RPBE//rev-vdW-DF2 predicts that Ru(dmbd)(CO)3* → Ru(CH3C(CH)C(CH2)CH3)(CO)3* + H* on Ru(10-15) + 5.9 CO/nm² (1.69 nm² cell, dmbd: 2,3-dimethylbutadiene) (remark: the clean surface was searched harder than the layer) has a ΔEa,app (covered − clean), with gas-phase reference states of 1.70 eV.
r²SCAN gives Al on Y's site next to N on O's site in cubic Y2O3 (space group Ia-3) (charge +2, C1 symmetry, local vibrational mode: the 2nd highest of 5, shared by the defect's Al and N) (remark: its lab check passed, but had no case like this) a change in harmonic vibrational frequency on ¹⁵N labelling of the ¹⁴N atom of the defect of -4.3 cm⁻¹ and a ¹⁶O → ¹⁸O isotope shift of the harmonic frequency for an O atom 1.78 Å from the defect Al atom of -9.6 cm⁻¹.
LDA gives SrTiO3 perovskite (2 Er_Ti + 1 O vacancy per 8 f.u.) (lowest-energy configuration found, zero stress, space group P1, pseudocubic axes with a ≤ b ≤ c) (remark: not checked against measurements) a lattice parameter a of 3.924 Å, a unit-cell edge length b of 3.924 Å, a length of lattice vector c of 4.003 Å, a formula unit volume Vfu of 61.63 Å^3, a mean angle subtended at a shared anion by adjacent octahedral cations of 160.5 degrees and a maximum lattice angle deviation from 90° of 0.2 degrees.
r²SCAN gives Er at the Hf position in HZO (HfZrO4) (space group #4) (atomically ordered alloy) a minimum Er–O interatomic distance in charge state 0 of 2.14 Å and an Er off-site displacement, q = 0 of 0.02 Å.
PBEsol on rescaled r²SCAN geometries predicts that argon trapped by the molybdenum vacancy in trimolybdenum silicide (Mo3Si) (space group #223) (remark: not checked against measurements; the small cell strains the interstitial, raising its energy) has a log₁₀(N_vac/N_host) for a trapped Ar fraction of 0.5 at T = 100 °C of -93.5, a log₁₀(N_vac/N_host) for a trapped Ar fraction of 0.5 at T = 400 °C of -52.0 and a log₁₀(N_vac/N_host) for a trapped Ar fraction of 0.5 at T = 800 °C of -32.7.
LAK with a full core hole on r²SCAN geometries gives an O atom (of a hydroxyl; neighbours Ga at 2.02 Å (which has 5 O), In at 2.17 Å (6 O), In at 2.21 Å (6 O); H at 0.994 Å; 0.99 Å from the defect) at interstitial H (charge +1; as a hydroxyl; nearest metals Ga at 2.4 Å, Ga at 2.6 Å, Ga at 2.6 Å, In at 2.6 Å and In at 2.9 Å) in amorphous InGaZnO_x (In/Ga/Zn molar ratio 3/2/1) (1 eV broadening, energies calibrated against the measured ZnO peak) (remark: such values missed their lab check; a learned potential made the glass) a X-ray absorption onset E_onset at the O K edge (0.25 Mb criterion) of 533.89 eV, a centroid energy of the O K-edge absorption spectrum between 528 and 548 eV of 540.01 eV, a location of the 1st of 4 maxima in the O K-edge absorption cross-section of 535.6 eV, an energy of the 2nd of 4 peaks in the O K-edge XANES of 537.9 eV, an O K-edge XANES peak position (peak 3 of 4) of 539.9 eV and an O K-edge XANES peak energy (peak 4 of 4) of 542.8 eV.
rev-vdW-DF2 gives the transition state of hydrogen in-diffusion at the (111) surface of platinum (the weakest-bound atom of a 10.6 H atoms/nm² adlayer (5 per cell), others kept on the surface, between its most stable site within 2.15 Å below the surface and that 2.15–4.3 Å deep) a lower of the two H vibrational frequencies perpendicular to the path (host atoms fixed) of 1337 cm⁻¹ and a frozen-host vibration frequency of the hydrogen atom for the harder of its two modes transverse to the path of 1346 cm⁻¹.
r²SCAN predicts that an O atom (bonded to 3 In; 3.02 Å from the defect) at interstitial H (charge +1; as a hydroxyl; nearest metals Zn at 2.5 Å, In at 2.8 Å, In at 2.9 Å, In at 2.9 Å and In at 3.0 Å) in amorphous InGaZnO_x (In/Ga/Zn molar ratio 10/1/1) (remark: not checked against measurements; a learned potential made the glass; without the cell's charged background, about 0.2 eV higher per unit of positive charge; with the core hole its sign may differ) has an initial-state chemical shift of the O 1s binding energy from its mean in the defect-free film of 0.01 eV and an initial-state oxygen 1s core-electron binding energy minus that of the same atom without the defect of 0.12 eV.
CCSD(T)//ωB97X-D3(BJ) gives the gas-phase dissociative electron attachment e⁻ + AcOnBu → CH3CH2CH2CH2OCO⁻ + CH3 (parent molecule: butyl acetate) (remark: not checked against measurements) a thermodynamic threshold energy at 0 K of 2.57 eV.
optB88-vdW//rev-vdW-DF2 gives the reaction H2* → 2 H* on Ir(111) precovered with 7.8 CO per nm² (1.03 nm² cell) (remark: not checked against measurements) a ΔE_rxn (species adsorbed separately) of -0.62 eV.
PBEsol on rescaled r²SCAN geometries gives a freestanding nanowire (growth direction [100], diameter 1.01 nm) of titanium aluminide (TiAl) (space group #123) (indexed to the four-atom unit cell, 20 atoms per translational repeat, i.e. Al10Ti10) (remark: not checked against measurements) an energy per atom relative to the bulk crystal at 0 K of 0.916 eV per atom and a surface excess energy based on nominal area at 0 K of 2.34 J/m2.
G0W0@ωB97X-D3(BJ)//ωB97X-D3(BJ) predicts that gaseous Mn(iPr-amd) (name: (N,N'-diisopropylacetamidinato)manganese) (remark: not checked against measurements) has a binding energy of occupied level 19 counted down from the HOMO, degenerate levels counted once of 13.1 eV, a binding energy of occupied level 20 counted down from the HOMO, degenerate levels counted once of 13.6 eV, a binding energy of occupied level 21 counted down from the HOMO, degenerate levels counted once of 13.7 eV, a binding energy of occupied level 22 counted down from the HOMO, degenerate levels counted once of 14.1 eV, a binding energy of occupied level 23 counted down from the HOMO, degenerate levels counted once of 14.3 eV and a binding energy of occupied level 24 counted down from the HOMO, degenerate levels counted once of 14.7 eV.
BEEF-vdW on rev-vdW-DF2 geometries gives an ordered monolayer of the thiol C4H10S (R-SH → RS* + H*, R = butyl, H* on a surface anion) on unmodified ZrO2(001) in the monoclinic phase (remark: not checked against measurements; the surface may rebuild to a lower form; a small difference, which magnifies errors) a reaction energy ΔEr per molecule inserted into the monolayer (from 2.48 to 3.73 molecules/nm², negative if downhill) of -0.3 eV.
RPBE on r²SCAN+rVV10 geometries predicts that a shorted capacitor of polar (Pca21) Hf0.5Zr0.5O2 (111) between Pt(111) electrodes (6 cation planes thick, ordered alloy, fcc Pt strained to fit the film, abrupt single-domain model, polarization counted from cubic fluorite, with 1/2 O removed for each outermost cation at its top interface, polarized toward the top interface) (remark: the same calculation in HSE06 missed its lab check; an electrode reconstructed) has a Φn (P pointing away from the interface) of 2.16 eV, an electron barrier height for polarization directed toward the interface of 1.96 eV, a φBp at the interface where P points from the electrode into the film of 1.98 eV and a hole Schottky barrier height with polarization pointing toward the interface of 2.18 eV.
r²SCAN+rVV10 predicts that initially clean GaN(10-10) with 9.1 adsorbed HBr molecules per nm² (cell area 0.99 nm²) (remark: a rebuilt layer, which a real surface needn't reach) has an initial-state mean Bader charge of the surface gallium atoms that go on to bond 1 added Br of 1.59 e, a mean Bader charge of surface Ga bonded to 1 added Br, after modification of 1.61 e, a dbb(Ga–N), mean over intact back bonds, before modification, surface Ga bonded to 1 added Br of 1.891 Å and a mean interatomic distance along intact Ga–N back bonds in the modified surface, for surface Ga binding 1 added Br of 1.933 Å.
PBE0-D3(BJ)/SMD//B3LYP-D4 with no outer waters gives the reaction [WO(OH)3(H2O)2] + C3H4O4 ⇌ [WO(C3H2O4)(OH)(H2O)2] + 2 H2O in aqueous solution (ligand, in any protonation state: malonate) (remark: not checked against measurements, and ωB97M-V/SMD's mean absolute error on binding constants is 9.3 log units) a base-10 logarithm of the equilibrium constant at 25 °C of 6.8.
transition-state theory on HSE06-D3(BJ)//r²SCAN+rVV10 predicts that the etch step (*Ge)GeBr3 + HCl(g) → *GeH + GeBr3Cl(g) (HCl breaking the last Ge-Ge back bond) on Ge(111), with one H on each top Ge atom (1.25 nm² cell) (remark: r2SCAN+rVV10 missed its lab check on barriers; a barrierless path may exist) has a log10 of the reaction rate per free site in s⁻¹ from the gas phase at 1 Torr and 25 °C of -33.5, a log10 of the reaction rate per free site in s⁻¹ from the gas phase at 1 Torr and 250 °C of -17.9, a log10 of the reaction rate per free site in s⁻¹ from the gas phase at 1 Torr and 600 °C of -9.4, a log₁₀ of the surface reaction rate constant k (s⁻¹) from the adsorbed state at 25 °C of -28.9, a log₁₀ of the surface reaction rate constant k (s⁻¹) from the adsorbed state at 250 °C of -11.5 and a log₁₀ of the surface reaction rate constant k (s⁻¹) from the adsorbed state at 600 °C of -2.2.
HSE06 gives Ti substituting for Al, with H added, near the a-Al2O3/a-InGaZnO4 interface (1.3 Å deep in a-Al2O3, measured from interface 1) (remark: one site in one model; the passivant doesn't stay bonded at the defect; its depth differs with its charge) a M_tot (spin) for charge state +2 of 0.00 Bohr magnetons.
r²SCAN ΔSCF gives a Ga atom (with a share of the trapped electrons; neighbours O at 1.96, 2.05, 2.05 and 2.16 Å; nearest metal Ga at 2.88 Å; 1.78 Å from the defect) at an O vacancy (charge 0; the missing O was bonded to 1 In and 2 Ga; nearest metals Ga at 1.8 Å, In at 1.8 Å, Ga at 2.6 Å, Ga at 3.3 Å and Ga at 3.3 Å) in amorphous InGaZnO_x (In/Ga/Zn molar ratio 1/4/1) (remark: not checked against measurements; a learned potential made the glass) a XPS chemical shift ΔEb of the Ga 2p level relative to its mean in the defect-free film of -0.39 eV.
LAK on r²SCAN geometries gives an O atom (bonded to 1 In, 1 Ga and 1 Zn; 3.47 Å from the defect) at an O vacancy holding one H (charge -1; as H on metal; the missing O was bonded to 1 Ga and 2 Zn; nearest metals Zn at 1.4 Å, Ga at 1.8 Å, Zn at 2.0 Å, Zn at 3.4 Å and In at 3.6 Å) in amorphous InGaZnO_x (In/Ga/Zn molar ratio 1/1/4) (remark: such values missed their lab check; a learned potential made the glass; it may ionize in a larger cell; metals trap two of the electrons, and in HSE06 such forms are almost never as stable as charge +1) an electric quadrupole coupling constant C_Q of the O-17 nucleus of -3.09 MHz.
rev-vdW-DF2 gives the band of the symmetric C-H stretch of CH3 bonded to Si (3 modes per cell) at the reacting site after the step O-H* + SiMe3(NMe2) → O-SiMe3* + HNMe2 on α-quartz SiO2(10-10) with a vicinal silanol density of 7.6 nm⁻² (simulation cell of 1.3 nm²) (remark: the product may have lower forms) an average interatomic distance in the bonds that stretch of 1.103 Å.
r²SCAN molecular dynamics predicts that a PKA on the N sublattice of boron nitride (BN) (hexagonal BN structure, bonded to 3 B, 192-atom cell at 0 K, at r2SCAN+rVV10's lattice, kicked about 3° off [11-20], 33° from pointing at a bonded neighbour, on a line that passes 0.1 Å from the N atom 2.5 Å ahead, one trajectory after a recoil of 32.6 eV) has a PKA displacement at t = 2.66 fs of 0.54 Å, a PKA displacement at t = 3.76 fs of 0.72 Å, a PKA displacement at t = 5.64 fs of 0.98 Å, a PKA displacement at t = 7.93 fs of 1.23 Å, a PKA displacement at t = 11.66 fs of 1.53 Å and a PKA displacement at t = 17.36 fs of 1.82 Å.
r²SCAN predicts that niobium trialuminide (NbAl3) (space group #139) (D0₂₂, (001)[010] shear, other stress components relaxed) has a shear-induced dilatation at 21% shear strain of 3.6 %.
TASK on r²SCAN geometries predicts that SiC (polytype 4H, P63mc) with 7.6×10²⁰ cm⁻³ of Zn impurities at 1.56% occupancy of the Si sublattice (neutral impurity under periodic boundary conditions, hexagonal-layer site surrounded by 4 C, site-symmetry group 3m, cell held at the undoped r2SCAN lattice, without spin-orbit coupling) (remark: not checked against measurements; another form is close in energy, and other methods may prefer it; the valence band edge is ill-defined) has a computed mean energy of the minority-spin in-gap impurity band above the valence band maximum of 0.28 eV, a computed onset of the impurity band in the gap (minority spin, VBM set to zero) of 0.01 eV, a computed top of the minority-spin in-gap impurity band relative to the VBM of 0.55 eV, a filling fraction of the minority-spin dopant-induced band in the bandgap of 34 %, a percentage zinc character of the dopant-induced in-gap band in the minority spin channel of 16 % and a weight on the first coordination shell of Zn of the minority-spin impurity band (IB) within the bandgap of 37 %.